Simulation summary

| Compound | Space group | System | Functional | Remark | Result |
|---|---|---|---|---|---|
| MnAlSi | I4/mmm | on the lattice of MnGaSi | PBEsol | - | N(E) within ~0.2 eV of EF 0.710 states/eV per atom |
| Hf2Mo | Cmcm | -1% axial strain in the [010] direction | LAK | - | N(E) within ~0.2 eV of EF 0.995 states/eV per atom |
| Mg3La | P63/mmc | - | SCAN+rVV10 | - | N(E) within ~0.2 eV of EF 0.908 states/eV per atom |
| Pd7Al | Fm-3m | on the lattice of Ag7Al | AM05 | - | N(E) within ~0.2 eV of EF 1.545 states/eV per atom |
| Hf2VW | Fm-3m | - | optPBE-vdW | - | N(E) within ~0.2 eV of EF 1.271 states/eV per atom; Fermi-surface average of vF 3.644 10⁵ m/s; spin polarization around the Fermi energy 2.04 %; largest on-site spin moment 1.953 Bohr magnetons |
| CoNi2Ga3 | P4/mmm | - | PBEsol | - | N(E) within ~0.2 eV of EF 0.552 states/eV per atom |
| CaIrGe2 | R-3m | at the lattice parameters of SrIrGe2 | HSE12s | - | N(E) within ~0.2 eV of EF 0.524 states/eV per atom; Fermi-surface average of vF 4.709 10⁵ m/s |
| W2Nb | Cmmm | - | r²SCAN | - | N(E) within ~0.2 eV of EF 0.417 states/eV per atom; unscreened plasma energy averaged over polarisation directions 7.269 eV; ρ0λ averaged over transport directions 8.801 10⁻¹⁶ Ω m² |
| Sn2GeSi | Fmm2 | ε_biax = -1.5% in the (100) plane, all other strains zero | r2SCAN+D3(BJ) | - | N(E) within ~0.2 eV of EF 0.070 states/eV per atom |
| CrB-type SrSi | Cmcm | - | LAK | - | N(E) within ~0.2 eV of EF 0.260 states/eV per atom |
| HfZrAu2 | Pmmm | - | LDA | - | N(E) within ~0.2 eV of EF 1.006 states/eV per atom; Fermi-surface average of vF 4.912 10⁵ m/s |
| β-gallium monotelluride | - | - | rVV10 | - | N(E) within ~0.2 eV of EF 0.026 states/eV per atom |
| L21 ScPt2In | - | - | HSE06 | - | N(E) within ~0.2 eV of EF 0.329 states/eV per atom; Fermi-surface average of vF 9.791 10⁵ m/s |
| ZrCoNiZn | F-43m | +1% axial strain in the [111] direction | LDA | - | N(E) within ~0.2 eV of EF 0.811 states/eV per atom; Fermi-surface average of vF 3.184 10⁵ m/s; E_strained − E_unstrained 0.715 meV/atom; uniaxial normal stress (compression negative) 1.810 GPa |
| TaVSn | Imma | at the lattice parameters of TaVAl | r²SCAN | - | N(E) within ~0.2 eV of EF 0.639 states/eV per atom; unscreened plasma energy averaged over polarisation directions 3.263 eV; ρ0λ averaged over transport directions 15.77 10⁻¹⁶ Ω m² |
| Re3SnGe2 | P6/mmm | - | LDA (VWN) | doubtful | N(E) within ~0.2 eV of EF 0.869 states/eV per atom |
| Sn2SeTe | Pmmn | - | PBEsol | - | N(E) within ~0.2 eV of EF 0.183 states/eV per atom |
| MoGe | P4/nmm | - | r2SCAN-L | - | N(E) within ~0.2 eV of EF 0.313 states/eV per atom; Fermi-surface average of vF 4.394 10⁵ m/s |
| hexagonal Pd2Ge | - | - | HSE06 | - | N(E) within ~0.2 eV of EF 0.169 states/eV per atom |
| CdCoNiPb | F-43m | on the lattice of CdRhNiPb | r2SCAN-L | - | N(E) within ~0.2 eV of EF 0.416 states/eV per atom; Fermi-surface average of vF 5.289 10⁵ m/s; spin polarization around the Fermi energy -17.98 %; largest on-site spin moment 1.464 Bohr magnetons |
| Sr4ZnAl | P4/mmm | on the lattice of Ca4ZnAl | WC | doubtful | N(E) within ~0.2 eV of EF 0.573 states/eV per atom |
| Nb5WC3 | P3m1 | - | HSE06 | doubtful | N(E) within ~0.2 eV of EF 0.305 states/eV per atom |
| LuZrN2 | R-3m | - | r2SCAN+D3(BJ)+SOC | - | N(E) within ~0.2 eV of EF 0.230 states/eV per atom; Fermi-surface average of vF 8.435 10⁵ m/s |
| Cs2NaZnF6 | Fm-3m | at 16 GPa | PBEsol | doubtful: the average over energy may be far from the value at the Fermi level itself, and can even change the other way | N(E) within ~0.2 eV of EF 1.229 states/eV per atom |
| Zr2FeZn | P4/mmm | - | TASK | - | N(E) within ~0.2 eV of EF 0.607 states/eV per atom; Fermi-surface average of vF 3.532 10⁵ m/s; spin polarization around the Fermi energy -18.77 %; largest on-site spin moment 2.318 Bohr magnetons |
| RbRaF6 | Pm-3 | +2% uniaxial strain along [001], other dimensions held | PBEsol | - | N(E) within ~0.2 eV of EF 1.434 states/eV per atom; E_strained − E_unstrained 1.160 meV/atom; uniaxial normal stress (compression negative) 0.844 GPa |
| SrMn2Sb2 | P-3m1 | ε_biax = +2% in the (0001) plane, all other strains zero | AM05 | not the ground state | N(E) within ~0.2 eV of EF 1.310 states/eV per atom; spin polarization around the Fermi energy -54.37 %; largest on-site spin moment 3.488 Bohr magnetons |
| V2WNb2 | R-3m | - | HSE06 | - | N(E) within ~0.2 eV of EF 1.046 states/eV per atom |
| SrCu4Ag | F-43m | at the lattice parameters of SrPd4Ag | BLYP | - | N(E) within ~0.2 eV of EF 0.482 states/eV per atom |
| MnFeCoSn | Pmmm | - | OFR2 | - | N(E) within ~0.2 eV of EF 0.762 states/eV per atom; Fermi-surface average of vF 2.474 10⁵ m/s; spin polarization around the Fermi energy -46.67 %; largest on-site spin moment 3.070 Bohr magnetons |
| NiAs-type PtSn | P63/mmc | (0001)-plane biaxial strain: +1.5% | SG4 | - | N(E) within ~0.2 eV of EF 0.370 states/eV per atom; Fermi-surface average of vF 9.832 10⁵ m/s; E_strained − E_unstrained 7.807 meV/atom; mean biaxial stress (tension positive) 3.920 GPa |
| La2Ge2Se | R-3m | - | r2SCAN-L | - | N(E) within ~0.2 eV of EF 0.369 states/eV per atom |